V2Zn5Fe (C222) by r2SCAN (remark: doubtful: two programs disagree under PBEsol) -> mean distance to the nearest neighbour 2.571 Å, lattice constant a 5.992 Å, mean distance from the Fe site to its 12 nearest neighbours 2.705 Å
BaHfAs2O8 (C2/m) by r2SCAN (remark: doubtful: two programs disagree under PBEsol) -> mean distance to the nearest neighbour 1.800 Å
PbCdBr2I2 (C2/m), strained +2.25% in shear between [010] and [001] by HSE06+D3 -> mean distance to the nearest neighbour 2.921 Å, shortest distance from I to its first shell of neighbours 2.986 Å, longest distance from I to its first shell of neighbours 3.234 Å
La2PdCuGe2 (P-6m2), on the lattice of La2NiCuGe2 by r2SCAN -> mean distance to the nearest neighbour 2.691 Å, mean distance from the Pd site to its 3 nearest neighbours 2.424 Å
Y2SeO5 (Aem2), on the lattice of Bi2SeO5 by r²SCAN+D3(BJ) -> mean distance to the nearest neighbour 1.936 Å, mean distance from the Y site to its first shell of neighbours 2.206 Å
BaYPt2 (P4/mmm), on the lattice of CaYPt2 by r2SCAN -> mean distance to the nearest neighbour 2.948 Å, mean distance from the Ba site to its 14 nearest neighbours 3.310 Å
MnCo2Al (Fm-3m), +2.4% biaxial strain in the (111) plane, other dimensions held by r2SCAN -> mean distance to the nearest neighbour 2.451 Å, shortest distance from Al to its first shell of neighbours 2.451 Å, longest distance from Al to its first shell of neighbours 2.504 Å
rocksalt hafnium mononitride, strained +1.8% in shear between [001] and [110] by r2SCAN -> mean distance to the nearest neighbour 2.263 Å, shortest distance from Hf to its first shell of neighbours 2.263 Å, longest distance from Hf to its first shell of neighbours 2.263 Å
LuPd2Sn (Fm-3m), in the ScPd2Sn lattice by r2SCAN -> mean distance to the nearest neighbour 2.832 Å, mean distance from the Lu site to its 8 nearest neighbours 2.832 Å
chalcopyrite silver aluminium telluride, +1.6% (110) biaxial strain, out-of-plane dimension fixed by r2SCAN -> mean distance to the nearest neighbour 2.698 Å, shortest distance from Al to its first shell of neighbours 2.655 Å, longest distance from Al to its first shell of neighbours 2.662 Å
Pb5S2Se2Te (R3m), +2% uniaxial strain along [0001], other dimensions held by HSE06 -> mean distance to the nearest neighbour 3.010 Å, shortest distance from Te to its first shell of neighbours 3.156 Å, longest distance from Te to its first shell of neighbours 3.323 Å
GeSbSe3 (R-3), ε = +1% along [1-100], all other strain components zero by r²SCAN+D3(BJ) -> mean distance to the nearest neighbour 2.480 Å, shortest distance from Ge to its first shell of neighbours 2.374 Å, longest distance from Ge to its first shell of neighbours 2.375 Å
MgHfCoGa (F-43m), on the lattice of MgHfRhGa by r2SCAN -> mean distance to the nearest neighbour 2.789 Å, mean distance from the Co site to its 8 nearest neighbours 2.789 Å
Sc5Ga3N8 (Immm), in the Sc5Al3N8 lattice by HSE06 -> mean distance to the nearest neighbour 2.119 Å, mean distance from the Ga site to its 6 nearest neighbours 2.161 Å
MgCdSSe (P3m1), -1.5% (0001) biaxial strain, out-of-plane dimension fixed by r2SCAN -> mean distance to the nearest neighbour 2.504 Å, shortest distance from Se to its first shell of neighbours 2.555 Å, longest distance from Se to its first shell of neighbours 2.599 Å
SrPb2Br5Cl (Cm), on the lattice of CaPb2Br5Cl by r2SCAN -> mean distance to the nearest neighbour 2.962 Å, mean distance from the Sr site to its 6 nearest neighbours 2.991 Å
Rh3CuNi4 (P4/mmm), in the Rh3CuAl4 lattice by r2SCAN -> mean distance to the nearest neighbour 2.559 Å, mean distance from the Ni site to its 8 nearest neighbours 2.575 Å
Sc3S2 (R-3m), strained +6.75% in shear between [11-20] and [0001] by r2SCAN -> mean distance to the nearest neighbour 2.532 Å, shortest distance from S to its first shell of neighbours 2.530 Å, longest distance from S to its first shell of neighbours 2.645 Å
Rb2AuCl (Cmcm), ε = +2.4% along [010], all other strain components zero by HSE06 -> mean distance to the nearest neighbour 3.248 Å, shortest distance from Au to its first shell of neighbours 3.005 Å, longest distance from Au to its first shell of neighbours 3.005 Å
Mo6Mn4CoPd (I4/mmm), in the V6Mn4CoPd lattice by r2SCAN (remark: doubtful) -> mean distance to the nearest neighbour 2.577 Å, mean distance from the Mo site to its first shell of neighbours 2.711 Å
Ga4AlSb5 (Imm2), +2.25% shear strain between [001] and [010] by r2SCAN -> mean distance to the nearest neighbour 2.647 Å, shortest distance from Sb to its first shell of neighbours 2.642 Å, longest distance from Sb to its first shell of neighbours 2.686 Å
Lu3AuO6 (P-1), on the lattice of Lu3CuO6 by HSE06 -> mean distance to the nearest neighbour 2.048 Å, mean distance from the Au site to its 4 nearest neighbours 1.961 Å
nickel(III) fluoride (NiF3) (R-3c), in the PdF3 lattice by r2SCAN -> mean distance to the nearest neighbour 1.916 Å, mean distance from the Ni site to its 6 nearest neighbours 1.916 Å
BaCuSn (P4/nmm), in the CaCuSn lattice by r2SCAN -> mean distance to the nearest neighbour 2.790 Å, mean distance from the Ba site to its 10 nearest neighbours 3.348 Å
MgLaCu2 (Fm-3m), +3.6% (111) biaxial strain, out-of-plane dimension fixed by r2SCAN -> mean distance to the nearest neighbour 2.848 Å, shortest distance from Mg to its first shell of neighbours 2.792 Å, longest distance from Mg to its first shell of neighbours 3.138 Å
NaCaLaF6 (P3), -3% (0001) biaxial strain, out-of-plane dimension fixed by r2SCAN -> mean distance to the nearest neighbour 2.264 Å, shortest distance from Na to its first shell of neighbours 2.227 Å, longest distance from Na to its first shell of neighbours 2.265 Å
Lu3N2 (P-3m1), in the Sc3N2 lattice by r2SCAN -> mean distance to the nearest neighbour 2.235 Å, mean distance from the Lu site to its first shell of neighbours 2.259 Å
Mg2ZnO3 (P-6m2), +2% (0001) biaxial strain, out-of-plane dimension fixed by r2SCAN -> mean distance to the nearest neighbour 2.047 Å, shortest distance from Mg to its first shell of neighbours 2.047 Å, longest distance from Mg to its first shell of neighbours 2.126 Å
Sc4HfTiIn6 (I4/mmm), +2.25% biaxial strain in the (001) plane, other dimensions held by r2SCAN -> mean distance to the nearest neighbour 3.140 Å, shortest distance from Hf to its first shell of neighbours 3.106 Å, longest distance from Hf to its first shell of neighbours 3.204 Å
Hg4SnGe3S4 (P3m1), on the lattice of Hg4SnPb3S4 by PBEsol -> mean distance to the nearest neighbour 2.737 Å, mean distance from the Ge site to its 6 nearest neighbours 2.817 Å
WCo4Al3 (I4/mmm), in the WRu4Al3 lattice by r2SCAN -> mean distance to the nearest neighbour 2.590 Å, mean distance from the Co site to its 8 nearest neighbours 2.609 Å
Y2HfN (Immm), in the Sc2HfN lattice by r2SCAN -> mean distance to the nearest neighbour 2.240 Å, mean distance from the Y site to its 2 nearest neighbours 2.292 Å